Simulation summary

With evGW0@r²SCAN, we obtain for ordered In₀.₂₅Ga₀.₇₅Se₀.₇₅S₀.₂₅ (space group Pm, #6) a theoretical smallest direct gap of 2.098 eV.